We ran revTPSS on the (11-20) surface of ordered MgS0.25Se0.75 (P-6m2) (11.1 Å thick film) (remark: doubtful: it includes the strain energy of another functional's geometry) and found that its surface energy is 0.44 J/m2.

We ran DFT (PBE) on Rb2FCl (Pma2) and found that its energy of formation is -2.24 eV/atom.

When the (1 0 0) surface of ordered Hg0.2Mg0.8Te (I-4) (10.2 Å thick film) is calculated with r2SCAN meta-GGA, the electron affinity is 3.81 eV.

When HfTiV2O8 (Pm) is calculated with DFT (PBE), the density is 3.662 g/cm³, the mean distance to the nearest neighbour is 1.844 Å, the lattice constant a is 5.969 Å, the lattice constant b is 3.852 Å, the lattice constant c is 8.997 Å and the β of the conventional cell is 90.48 °.

We ran DFT (PBE) on Mn_Hg (next to 1 Se and 3 Te) in ordered HgSe0.5Te0.5 (P3m1) (1-in-18 replacement) and found that its substitution energy is -0.20 eV.

We ran optB86b-vdW on the (1 0 0) surface of ordered In0.5Al0.5P (P-4m2) (6.0 Å thick film) and found that its electron affinity is 4.95 eV.

When WMoO6 (Pm) is calculated with rVV10, the shear modulus (Hill average) is 48.60 GPa and the Young's modulus (Hill average) is 116.7 GPa.

We ran revPBE on the (0 0 1) surface of W4GaS8 (F-43m) (9.8 Å thick film) and found that its work function is 4.57 eV.

We ran PBE+D3 on the (0 1 0) surface of ordered Mg0.5Zn0.5O (Cm) (6.5 Å thick film) and found that its electron affinity is 3.67 eV.

When W2MoCrN4 (P-3m1) is calculated with DFT (PBEsol) (remark: doubtful), the density of states within about 0.4 eV of the Fermi level is 0.500 states/eV per atom.

When the (010) surface of orthorhombic CsPbBr3 (Pnma) (4.5 Å film) is calculated with DFT (PBEsol), the mean distance to the nearest neighbour is 2.914 Å, the distance between the film's outermost nuclei is 5.145 Å and the shortest distance between two atoms is 2.729 Å.

We ran DFT (PBE) on HgZn5S5Te (P3m1) and found that its lattice constant a is 3.954 Å and its lattice constant c is 19.90 Å.

When the (100) surface of Ga3PAs2 (Imm2) (7.9 Å film) is calculated with HSE06@PBE, the ionization energy is 5.47 eV.

We ran DFT (PBEsol) on the (10-10) surface of PtPdSi (P-62m) (11.1 Å thick film) and found that its calculated band gap is 0.00 eV.

We ran SCAN on Ga2AlAs3 (P3m1) and found that its calculated widest gap near the Fermi level is 0.787 eV and its calculated gap between filled and empty levels is 0.787 eV.

When Cs4SnPb3F12 (Im-3m) is calculated with SevenNet-0 (machine-learned potential), the energy of formation is -2.50 eV/atom.

When a 2D slab of ordered In0.5Ga0.5Se (Cm) (2-layer slab) is calculated with PBE0@PBE, the calculated smallest direct gap is 2.505 eV.

When neutral Ge_Si (next to 3 Ge and 1 Sn) in ordered Sn0.25Ge0.375Si0.375 (P1) (32-atom supercell, elemental reference states) is calculated with DFT (PBEsol), the defect formation energy is -0.09 eV.

We ran r2SCAN meta-GGA on the (11-20) surface of YScInN3 (P3m1) (10.1 Å thick film) and found that its calculated band gap is 1.30 eV.

We ran GLLB-SC on Cd2Mg5Zn3Te10 (Pm) and found that its calculated band gap is 2.41 eV.

We ran DFT (PBEsol) on KFeS2 (C2/c) and found that its calculated widest gap near the Fermi level is 0.510 eV and its calculated gap between filled and empty levels is 0.510 eV. In the lab, it shows a band gap of 0.35 eV.

When Sr2TiNbO6 (Fm-3m) is calculated with DFT-LDA, the calculated band gap is 0.00 eV.

We ran PBE+D3(BJ) on a 2D slab of GaS (R-3m) (3-layer slab) and found that its cleavage energy is 0.31 J/m2.

We ran r2SCAN meta-GGA on cubic perovskite CsNbO3 and found that its longitudinal speed of sound in a polycrystal is 7.297 km/s, its transverse speed of sound in a polycrystal is 4.347 km/s and its elastic Debye temperature is 594.2 K.

We ran MEAM (force field) on Mn2Fe3 (C2/m) and found that its lowest optical phonon at the zone centre (negative if imaginary) is 112.3 cm⁻¹.

When a 2D slab of In6Se5S (Cm) (2-layer slab) is calculated with r2SCAN meta-GGA (remark: doubtful), the electron affinity is 4.46 eV.

We ran DFT-LDA on Cd2Hg2Zn4P4Br3Cl (Fmm2) (remark: doubtful: it includes the strain energy of another functional's geometry) and found that its energy of mixing from CdHgZn2P2Br2 and CdHgZn2P2Cl2 in the Pmm2 structure is -0.058 meV/atom.

We ran PET-OMAD-S+D3(BJ) (machine-learned potential) on a sheet of CdMgCl4 (C2/m) (3 layers) and found that its cleavage energy is 0.29 J/m2.

We ran rev-vdW-DF2 on Br substituting for Se (next to 3 Nb) in VNbSe2S2 (P3m1) (1 in 8) and found that its substitution energy is -0.27 eV.

When a 2D slab of C (Fmmm) (2-layer slab) is calculated with rev-vdW-DF2, the cleavage energy is 0.38 J/m2.

We ran SCAN on a 2D slab of Al5InSe4S2 (remark: doubtful) and found that its ionization energy is 5.86 eV.

We ran DFT (PBE) on In3Al3As2Sb4 (Cm) and found that its energy of formation is -0.15 eV/atom.